Calculated properties

With DFT (r2SCAN), we obtain for EuH2 [Pnma] an energy of formation of -0.7 eV per atom.